At the transition-state theory on rev-vdW-DF2//r2SCAN+rVV10 level, the reaction PH3(g) → PH2* + H* (dissociative adsorption) at two bonded surface atoms (bare Si and bare Si) on otherwise H-passivated Si(110) surface (slab model with a 1.25 nm² lateral cell) (remark: r2SCAN+rVV10 missed its lab check on barriers) shows a log10 of the rate constant in s⁻¹ from the adsorbed state at 800 °C of 10.5 and a log10 of the rate constant in s⁻¹ from the adsorbed state at 1000 °C of 10.9.
At the transition-state theory on ωB97M-V//r2SCAN+rVV10 level, the reaction O-SiH3* + H2O2 → O-SiH2(OH)* + H2O (oxidant's insertion; following O-H* + SiH3(NiPr2) → O-SiH3* + HNiPr2; the grafted Si is bonded to one O of the surface) on SiO$_{2}$(101) surface (α-cristobalite) bearing 4.9 OH/nm² as single silanols (slab model with a 1.63 nm² lateral cell) (remark: not checked against measurements) shows a decadic logarithm of the kinetic constant in 1/s for an intermediate crossing the barrier at 300 °C of -1.6 and a decadic logarithm of the kinetic constant in 1/s for an intermediate crossing the barrier at 400 °C of 0.3.